DFT results

Within r²SCAN, an In atom (with a share of the trapped electrons; neighbours O at 2.13, 2.26, 2.32, 2.33 and 2.60 Å; nearest metal In at 2.93 Å; 2.01 Å from the defect) at an O vacancy holding one H (charge -1; as H on metal; the missing O was bonded to 2 In, 1 Ga and 1 Zn; nearest metals In at 1.6 Å, In at 2.0 Å, Zn at 2.2 Å, Ga at 3.3 Å and Ga at 3.4 Å) in amorphous InGaZnO4 (a-InGaZnO4) (remark: such values missed their lab check, which had only other elements; a learned potential made the glass; metals trap two of the electrons, and in HSE06 such forms are almost never as stable as charge +1) is found to have a ¹¹⁵In quadrupolar coupling constant C_Q of -271 MHz and an asymmetry ηQ of the quadrupole coupling tensor of 0.82. An In atom (bonded to 6 O; 3.64 Å from the defect) at interstitial H (charge -1; as a hydroxyl; nearest metals Ga at 2.4 Å, Ga at 2.7 Å, In at 2.7 Å, Ga at 2.8 Å and Ga at 3.1 Å) in amorphous In-Ga-Zn oxide (In:Ga:Zn = 2:1:1) was studied in LAK on r2SCAN geometries (remark: such values missed their lab check, which had only other elements; a learned potential made the glass; the structure isn't a minimum in HSE06; it may ionize in a larger cell; metals trap two of the electrons, and in HSE06 such forms are almost never as stable as charge +1; the sign means little, as η is near 1), where its ¹¹⁵In quadrupolar coupling constant C_Q equals -193 MHz. An In atom (bonded to 5 O; to 6 O without the defect; 2.65 Å from the defect) at an O vacancy holding one H (charge +1; as H on metal; the missing O was bonded to 3 In; nearest metals In at 2.3 Å, In at 2.7 Å, In at 2.8 Å, In at 2.8 Å and In at 3.6 Å) in amorphous In2O3 (a-In2O3) was studied in LAK on r2SCAN geometries (remark: such values missed their lab check, which had only other elements; a learned potential made the glass), where its ¹¹⁵In quadrupolar coupling constant C_Q equals 295 MHz.